We ran an optimally tuned hybrid (PBE-based) on α-rubidium tetrafluoroaluminate (No. 127) and found that its tuned short-range Hartree–Fock exchange fraction is 47.4 % and its Wannier function spread (tuning orbital) is 0.57 Å².
When monoclinic YLiSiSe4 (No. 4) is calculated with an optimally tuned hybrid (PBE-based), the tuned short-range Hartree–Fock exchange fraction is 35.6 % and the Wannier function spread (tuning orbital) is 2.33 Å².
We ran an optimally tuned hybrid (PBE-based) on orthorhombic thallium calcium bromide (No. 63) and found that its tuned short-range Hartree–Fock exchange fraction is 46.0 % and its Wannier function spread (tuning orbital) is 2.47 Å².
When Rb3Lu2InO6 (C2/m) is calculated with an optimally tuned hybrid (PBE-based), the tuned short-range Hartree–Fock exchange fraction is 23.3 % and the Wannier function spread (tuning orbital) is 3.30 Å².